DFT (r2SCAN) predicts that SnBa2 in Pnma, #62 has a bulk elastic modulus of 22 GPa.
r2SCAN+rVV10 predicts that Ba2InAlSe5 in Cmc21 has a bulk elastic modulus of 42 GPa.
DFT (r2SCAN) predicts that Pd2Yb5 in C2/c, #15 has a bulk elastic modulus of 41 GPa.
DFT (r2SCAN) gives Ba3La2C5O15F2 in C2/m, #12 a bulk elastic modulus of 73 GPa.